Calculations on cubic Laves phase GdFe₂ with BEEF-vdW yield a magnetization M of 1.13 μB per atom. When it is measured, the saturation moment per atom is 1.13 μB (MgCu2 type).